DFT results

[PBEsol] Zn2Pt16Si9 in P1, close pair: d_min(Zn–Zn) = 2.701 Å
[r2SCAN] Sc6ON4 in C2/m, No. 12: density ρ = 4.146 g/cm3, mean nearest-neighbor separation = 2.182 Å, lattice parameter a = 5.514 Å, unit-cell parameter b = 9.547 Å, lattice parameter c = 5.515 Å, β (conventional cell) = 109.4 deg
[r2SCAN] barium boride in Pm-3m, No. 221, Sr-for-Ba substitution, substituted fraction x = 1/4: lattice parameter a = 4.250 Å, average nearest-neighbor distance at the 24-coordinate dopant site = 3.127 Å, volume change per atom = -1.280 %
[HSE06] CoSc7Cl12 in R-3, No. 148, neutral Cl self-interstitial, 40-atom supercell: computed largest spacing between adjacent energy levels near the Fermi level = 0.644 eV, computed E_LUMO − E_HOMO = 0.644 eV, net spin magnetic moment per cell = 1 μB, largest atomic spin magnetic moment = 0.729 μB
[SCAN+rVV10] aluminium diboride in P6/mmm, No. 191, (10-11) surface, thickness t = 6.1 Å: computed band gap Eg = 0.00 eV
[rSCAN] AlGaN2 in P3m1, (11-20) surface, 6.3 Å film: electron affinity = 3.47 eV
[r2SCAN] L12 Ir3Ti: ΔHf = -0.78 eV/atom
[WC] L12 Ru3Nb: DOS near EF (about ±0.4 eV) = 1.115 states/eV per atom